Calculated properties

| formula | space group | system | method | remark | result |
|---|---|---|---|---|---|
| NbAg$_{3}$ | P4/nmm, no. 129 | -0.5% uniaxial strain along [001] | r2SCAN-L | - | density of states N(E) averaged over approximately E$_{F}$ ± 0.2 eV 0.453 states/eV per atom |
| Ag$_{2}$NiAl$_{3}$ | P3m1, no. 156 | - | r2SCAN meta-GGA | doubtful | density of states N(E) averaged over approximately E$_{F}$ ± 0.2 eV 0.341 states/eV per atom |
| YTiF$_{6}$ | Fm$\bar{3}$m, no. 225 | +1% biaxial strain in the (110) plane | WC | - | density of states N(E) averaged over approximately E$_{F}$ ± 0.2 eV 0.746 states/eV per atom; spin polarization near E$_{F}$ 100 %; largest single-site spin moment (m$_{max}$) 0.801 μB |
| Au$_{2}$GeS$_{3}$ | Imm2, no. 44 | - | MS-PBEl | doubtful: it relaxed to a cell whose proportions differ from the given one's by over 8% | density of states N(E) averaged over approximately E$_{F}$ ± 0.2 eV 0.158 states/eV per atom |
| SrCaCd2O4 | I4/mmm | on the lattice of SrCaCu2O4 | AM05 | - | density of states N(E) averaged over approximately E$_{F}$ ± 0.2 eV 0.136 states/eV per atom |
| AlAgF$_{6}$ | R$\bar{3}$, no. 148 | -2% uniaxial strain along [0001] | AM05 | doubtful: the average over energy may be far from the value at the Fermi level itself, and can even change the other way | density of states N(E) averaged over approximately E$_{F}$ ± 0.2 eV 1.330 states/eV per atom |
| Pb2RuTaO6 | P4/mmm | - | DFT (PBEsol) | - | density of states N(E) averaged over approximately E$_{F}$ ± 0.2 eV 0.313 states/eV per atom; spin polarization near E$_{F}$ -36.52 %; largest single-site spin moment (m$_{max}$) 0.702 μB |
| Pb$_{3}$Hg$_{2}$Se$_{2}$Te$_{3}$ | Immm, no. 71 | - | OFR2 | - | density of states N(E) averaged over approximately E$_{F}$ ± 0.2 eV 0.156 states/eV per atom |
| BaCoZn3 | Pm-3m | - | r2SCAN meta-GGA | - | density of states N(E) averaged over approximately E$_{F}$ ± 0.2 eV 0.489 states/eV per atom |
| vanadium(IV) oxide(R) | - | -1.5% uniaxial strain along [110] | r2SCAN meta-GGA | - | density of states N(E) averaged over approximately E$_{F}$ ± 0.2 eV 0.459 states/eV per atom; spin polarization near E$_{F}$ 100 %; largest single-site spin moment (m$_{max}$) 1.131 μB; energy relative to the unstrained structure 3.606 meV atom⁻¹; uniaxial stress (tension positive) -7.543 GPa |
| Sr2RhCdN | P4/mmm | on the lattice of Sr2RhZnN | r2SCAN meta-GGA | - | density of states N(E) averaged over approximately E$_{F}$ ± 0.2 eV 0.353 states/eV per atom; Hill shear modulus 37.80 GPa; Young's modulus (Voigt–Reuss–Hill average) 97.39 GPa; elastic constant C$_{11}$ 127.5 GPa; elastic constant C$_{12}$ 17.82 GPa; elastic constant C$_{13}$ 44.19 GPa |
| W2Pt3 | I4/mmm | - | SCAN | - | density of states N(E) averaged over approximately E$_{F}$ ± 0.2 eV 0.688 states/eV per atom |
| Ge$_{2}$Ga$_{2}$S$_{5}$ | P$\bar{3}$m1, no. 164 | -3.6% biaxial strain in the (0001) plane | N12-SX | - | density of states N(E) averaged over approximately E$_{F}$ ± 0.2 eV 0.095 states/eV per atom |
| Y$_{4}$HfRh$_{5}$ | P4/mmm, no. 123 | +1% uniaxial strain along [001] | DFT (PBEsol) | - | density of states N(E) averaged over approximately E$_{F}$ ± 0.2 eV 0.484 states/eV per atom |
| B2 TiRu | Pm$\bar{3}$m, no. 221 | -1.5% uniaxial strain along [111] | SCAN+rVV10 | - | density of states N(E) averaged over approximately E$_{F}$ ± 0.2 eV 0.217 states/eV per atom; avg. Fermi velocity v$_{F}$ 7.085 10⁵ m/s; energy relative to the unstrained structure 2.615 meV atom⁻¹; uniaxial stress (tension positive) -3.953 GPa |
| CoAu$_{4}$Mg$_{3}$ | I4/mmm, no. 139 | - | PBEsol+SOC | - | density of states N(E) averaged over approximately E$_{F}$ ± 0.2 eV 0.646 states/eV per atom; largest single-site spin moment (m$_{max}$) 1.581 μB; magnitude of the largest atomic orbital magnetic moment 0.139 μB |
| CrRh | Pm$\bar{3}$m, no. 221 | - | r2SCAN+SOC | - | density of states N(E) averaged over approximately E$_{F}$ ± 0.2 eV 1.057 states/eV per atom; largest single-site spin moment (m$_{max}$) 2.991 μB; magnitude of the largest atomic orbital magnetic moment 0.023 μB; total energy with respect to the Pmma structure -125.1 meV atom⁻¹ |
| MoPt$_{5}$Cu$_{4}$ | P4/mmm, no. 123 | +2% biaxial strain in the (001) plane | SOGGA | - | density of states N(E) averaged over approximately E$_{F}$ ± 0.2 eV 0.815 states/eV per atom |
| MgZr$_{4}$Co$_{5}$ | P4/mmm, no. 123 | - | r2SCAN meta-GGA | doubtful | density of states N(E) averaged over approximately E$_{F}$ ± 0.2 eV 0.503 states/eV per atom; largest single-site spin moment (m$_{max}$) 1.430 μB |
| ZrNbSe$_{2}$Te$_{2}$ | P$\bar{3}$m1, no. 164 | on the lattice of ZrTiSe2Te2 | OFR2 | - | density of states N(E) averaged over approximately E$_{F}$ ± 0.2 eV 0.630 states/eV per atom |
| Ti$_{2}$Ni$_{4}$ZnAl | P$\bar{3}$m1, no. 164 | - | r2SCAN-L | - | density of states N(E) averaged over approximately E$_{F}$ ± 0.2 eV 0.806 states/eV per atom |
| MnAlSbS | R3m | - | DFT-LDA | not the ground state | density of states N(E) averaged over approximately E$_{F}$ ± 0.2 eV 0.220 states/eV per atom; avg. Fermi velocity v$_{F}$ 1.461 10⁵ m/s; spin polarization near E$_{F}$ -75.36 %; largest single-site spin moment (m$_{max}$) 4.155 μB |
| Ni$_{3}$Fe$_{2}$Co$_{2}$ | Imm2, no. 44 | - | r2SCAN meta-GGA | - | density of states N(E) averaged over approximately E$_{F}$ ± 0.2 eV 0.760 states/eV per atom; spin polarization near E$_{F}$ -63.65 %; largest single-site spin moment (m$_{max}$) 2.921 μB |
| ZnPt$_{4}$Ni$_{2}$Pd$_{2}$ | Imm2, no. 44 | - | DFT (PBEsol) | - | density of states N(E) averaged over approximately E$_{F}$ ± 0.2 eV 1.226 states/eV per atom; spin polarization near E$_{F}$ -15.57 %; largest single-site spin moment (m$_{max}$) 0.398 μB |